Calculated properties

AlTeBr7 (Pc) by r2SCAN+rVV10 -> formation energy -0.78 eV per atom
Na3PtO4 (P2/c) by r2SCAN -> formation energy -1.29 eV per atom
Gd2Si2O7 (P-1) by r2SCAN -> formation energy -3.44 eV per atom
HfTi₇O₁₆ (P4̄2m) by r2SCAN -> formation energy -3.37 eV per atom
Ga2Ta3W3N9 (P31m) by r2SCAN -> formation energy -0.64 eV per atom
Sr₇CrTa₄V₄O₂₄ (P1) by r2SCAN+U -> formation energy -3.12 eV per atom
MgCdPN₃ (Pna2₁) by r2SCAN -> formation energy -0.67 eV per atom
Ho3Pt2 (C2/m) by r2SCAN -> formation energy -1.18 eV per atom